Compound  Case  Theory  Remark  Result
scission of surface-bound CH3C(C)CHC(C)CH3 into surface-bound CH3C(C)CH and CH3CC on Ru(0001) predosed with N to 3.9 atoms/nm²  cell cross-section 1.02 nm^2  harmonic transition-state theory on r2SCAN+rVV10//rev-vdW-DF2  the same calculation in rev-vdW-DF2 missed its lab check on clean surfaces' barriers; the layer rearranges into a higher form than its reference, and a lower one may exist; the search may have missed a lower arrangement of the layer  log10 of the forward rate constant in s⁻¹ (200 °C) -2.2; log10 of the forward rate constant in s⁻¹ (300 °C) 0.6; log10 of the forward rate constant in s⁻¹ (400 °C) 2.5; log10 of the backward rate constant in s⁻¹ (300 °C, per site at unit coverages) 5.8
N vacancy close to the interface between SiO2 and the underlying Si3N4  d = 0.3 Å into a-Si3N4 from interface 2, 3 Si nearest neighbors, E_F − E_V(a-Si3N4) = 0, N2-molecule chemical potential  r²SCAN  one site in one model; not checked against measurements  formation energy (charge +1) 1.50 eV; formation energy (charge 0) 4.11 eV; formation energy (charge -1) 5.56 eV
wurtzite Al0.75Sc0.25N with Mg on 6.25% of the cation sites and compensating vacancies on 2.08% of the N sites  stress-free, one quasi-random Al33Sc12Mg3N47 cell, single domain  DFT-LDA  the same calculation in r2SCAN+rVV10 missed its lab check  piezoelectric constant d33 24.4 pm/V; piezoelectric constant d31 -8.6 pm/V; piezoelectric constant d15 -3.0 pm/V; piezoelectric constant d33,f of a clamped film (along c) 13.45 pm/V
6.25 cat.% Sr-doped monoclinic (P21/c) ZrO2 with charge-compensating vacancies on 3.12% of the oxygen sites and the dopants filling consecutive cation planes perpendicular to the c axis of the polar phase  Zr30Sr2O62 supercell, cell shape and volume relaxed to zero stress  r2SCAN+rVV10  -  effective coordination number of Sr 4.9; mean bond length of Sr 2.370 Å; effective coordination number of Zr 6.7; mean bond length of Zr 2.142 Å; effective coordination number of O 3.4; mean bond length of O 2.147 Å